Calculated properties

reaction SeHBr(g) + e⁻ → SeH⁻(g) + Br(g) / r²SCAN-D4//ωB97X-D3(BJ) (remark: not checked against measurements) / 0 K thermochemical threshold energy: 0.03 eV
Zn solute at the Σ3 (112)[1-10] STGB in fcc Cu, Cu-site substitution, d = 1.1 Å from the GB plane, GB area per solute 0.63 nm² / DFT (r2SCAN) (remark: this method missed its lab check) / solute segregation energy, referenced to a substitutional site in bulk Cu (negative values favour segregation): -0.01 eV
OH* → H* + O* on hexagonal MoSi2(10-11) (Si-terminated) / harmonic transition-state theory on r²SCAN+rVV10//rev-vdW-DF2 (remark: the same calculation in rev-vdW-DF2 missed its lab check on barriers) / lg(k_fwd/s⁻¹) at 200 °C: 4.1 / lg(k_fwd/s⁻¹) at 300 °C: 5.6 / lg(k_fwd/s⁻¹) at 400 °C: 6.8 / log10 of the backward rate constant in site⁻¹ s⁻¹ at 300 °C and unit coverages: 2.2
CaF2 [Fm-3m], S on F's site / hybrid DFT (HSE06) (remark: the host's gap may be too narrow; not checked against measurements) / (3+/+) charge transition level above the VBM: 2.66 eV / (3+/+) charge transition level below the CBM: 6.79 eV / (+/0) charge transition level above the VBM: 3.95 eV / donor ionization energy (+/0): 5.49 eV / acceptor ionization energy (0/−): 4.78 eV / (0/−) charge transition level below the CBM: 4.66 eV
adsorbed SiCl2 on alpha-quartz SiO2(0001), 9.7 geminal SiOH/nm², intact molecule, surface coverage 0.70 nm^-2 / rev-vdW-DF2//r²SCAN+rVV10 (remark: the same calculation in r2SCAN+rVV10 missed its lab check) / E_slab+ads − E_slab − E_ads,free: -0.68 eV
clean Ru(0001), (cyclopentadienyl)tris(dimethylamido)hafnium adsorbed on a full inhibitor layer of butylamine (bound by BuNH2 → C4H10N* + ½ H2; 2.5 per nm²), 1.57 nm² periodic slab model / transition-state theory on r²SCAN+rVV10 (remark: not checked against measurements; with estimated vibrations) / Arrhenius activation energy for molecular desorption (250 °C): 0.77 eV / log10 of the prefactor of molecular desorption in s⁻¹ at 250 °C: 19.1 / lg(k_des/s⁻¹), molecular desorption, T = 150 °C: 9.9 / lg(k_des/s⁻¹), molecular desorption, T = 250 °C: 11.7 / lg(k_des/s⁻¹), molecular desorption, T = 350 °C: 12.9
dissociative (e,2e) reaction of gas-phase SiF3O leading to neutral SiOF2 and the F⁺ ion / ωB97M-V//ωB97X-D3(BJ) (remark: not checked against measurements) / 0 K thermochemical threshold energy: 21.63 eV
hydroxyl-covered monoclinic HfO2(-111) with OH densities of 2.3 nm⁻² (terminal) and 2.3 nm⁻² (bridging), surface O atom (bonded to 3 Hf, and to Mo of the adsorbate; 1.5 Å below the adsorbate-free surface's top heavy atom) beside the adsorbed product of the step O-MoO2Cl* + H2O → O-MoO2(OH)* + HCl (earlier: MoO2Cl2 binds at O-H and loses Cl as HCl), adsorbed at an areal density of 0.76/nm² / PBEsol ΔSCF on r²SCAN+rVV10 geometries (remark: its lab check passed, but had no case like this; the product may have lower forms) / O 1s BE (vs. E_vac of the adsorbate-free surface, one-point calibration to experiment): 535.40 eV / O 1s BE shift from the substrate signal: 0.05 eV